Ba1 Hg1 Se2 in Amm2
functional: r²SCAN+rVV10
formation energy from the elements: -1.36 eV atom⁻¹

Mn1 O6 Os1 Sr2 in C2/m
functional: r²SCAN
formation energy from the elements: -2.32 eV atom⁻¹

Al2 La1 in P6/mmm
functional: r²SCAN
crystal density: 4.15 g/cm3
ΔE vs. competing phases: 27 meV per atom
cohesive energy (E_coh): 4.22 eV atom⁻¹
N(EF): 0.52 per eV per atom
experiment: Al2 La1 (Fd-3m): density 4.74 g/cm³ (X-ray density)

VBrF in R-3m
functional: r²SCAN+rVV10
net spin moment: 0.00 μ_B/atom

Hg1 S5 Zn4 in I-4
functional: r²SCAN+rVV10
atomic volume: 20.4 Å3/atom

As1 Li1 Mn1 O4 in Pc
functional: r²SCAN+U
largest atomic magnetic moment: 4.11 Bohr magnetons
saturation magnetization: 0.00 T
min(E_non-FM) − EFM: -3 meV per magnetic atom

Br6 Ge1 K2 in P-3m1
functional: rev-vdW-DF2
formation energy from the elements: -1.04 eV atom⁻¹

Mn1 O3 Te1 in Pnma
functional: r²SCAN+U+rVV10
crystal density: 5.93 g/cm3

Ni4 O11 Sm4 in P-1
functional: r²SCAN+U
remark: 4f moments left out
largest atomic magnetic moment: 1.50 Bohr magnetons
saturation magnetization: 0.21 T
min(E_non-FM) − EFM: 21 meV per magnetic atom

Ag1 Cu1 S1 in Cmcm
functional: r²SCAN
crystal density: 6.14 g/cm3
ΔE vs. competing phases: 12 meV per atom
cohesive energy (E_coh): 3.42 eV atom⁻¹
experiment: density 6.26 g/cm³ (stromeyerite)

Br2 Cl13 Li11 Mn2 in Immm
functional: r²SCAN+U+rVV10
atomic volume: 18.8 Å3/atom

O4 Sc1 V1 in Cmcm
functional: r²SCAN
net spin moment: 0.00 μ_B/atom

Na3Cr2MoO6 in C2/m
functional: r²SCAN
crystal density: 4.80 g/cm3
ΔE vs. competing phases: 49 meV per atom
cohesive energy (E_coh): 4.87 eV atom⁻¹

CsSnI₂Br perovskite in P4/mmm
functional: r²SCAN+rVV10
atomic volume: 43.9 Å3/atom

O2 Pt1 in I4₁/amd, spin-restricted
functional: r²SCAN+rVV10
atomic volume: 12.4 Å3/atom

CrSCl in Pmma, transition: Néel
functional: r²SCAN+rVV10 fit to orders, mean field
Néel temperature in the mean-field approximation from a fit to the energies of magnetic configurations: 680 K

K1 Mg1 Sb1 in P4/nmm
functional: r²SCAN
ion-clamped dielectric constant (r²SCAN): 6.55

Au3 La2 Sb2 Zn3 in P-4m2
functional: r²SCAN
atomic volume: 22.5 Å3/atom

Ag2 Cs1 S4 Ta1 in Ama2
functional: r²SCAN+rVV10
atomic volume: 28.1 Å3/atom

Au1 Cd2 In1 Se4 in I-4
functional: HSE
calculated electronic band gap: 0.59 eV

As2 Hg1 O6 in P-31m
functional: r²SCAN+rVV10
shear modulus μ: 48 GPa
elastic modulus (E): 129 GPa

Cs2 F7 Pa1 in Pmmn
functional: r²SCAN
formation energy from the elements: -3.74 eV atom⁻¹

Cu3 Fe4 O12 Th1 in Im-3
functional: r²SCAN+U
formation energy from the elements: -1.72 eV atom⁻¹

As2 O8 Sr3 in R-3m
functional: GGA-PBE
atomic volume: 14.4 Å3/atom

Fe1 K3 O3 Sr1 in Cmcm
functional: r²SCAN
atomic volume: 20.6 Å3/atom

Ar1 Cr1 I3 in P6₃/mmc
functional: GGA-PBE
largest atomic magnetic moment: 2.86 Bohr magnetons
saturation magnetization: 0.00 T
min(E_non-FM) − EFM: -44 meV per magnetic atom

hexagonal LiCdBO₃
functional: GGA-PBE
calculated electronic band gap: 2.16 eV

Al1 Cd2 Li1 S4 in I-4
functional: HSEsol
atomic volume: 21.7 Å3/atom

PbPt2O6 in Pmn21
functional: r²SCAN
net spin moment: 0.00 μ_B/atom

Co2 Mn1 N1 in C2
functional: r²SCAN
remark: the magnetic order is undecided
largest atomic magnetic moment: 2.77 Bohr magnetons
saturation magnetization: 1.63 T
abs(P(EF)): 43 %
min(E_non-FM) − EFM: 1 meV per magnetic atom

Mg6As2O11 in P-1
functional: GGA-PBE
formation energy from the elements: -2.12 eV atom⁻¹

Nb1 Sb5 U3 in P6₃/mcm
functional: r²SCAN+rVV10
largest atomic magnetic moment: 2.55 Bohr magnetons
saturation magnetization: 0.17 T
abs(P(EF)): 18 %
min(E_non-FM) − EFM: -5 meV per magnetic atom